PBE+D3(BJ) gives 1T-SnSe2 (space group P-3m1) (-2.25% uniaxial strain along [1-100]) an energy relative to the unstrained cell of 3.732 meV/atom and a uniaxial stress, positive in tension of -2.077 GPa.

PET-OMat-S (machine-learned potential) gives Ni₄SiGe₃ (space group No. 6) (shear strain of +3.6% between the [001] and [100] directions) an energy relative to the unstrained cell of 5.471 meV/atom and a shear stress of 3.666 GPa.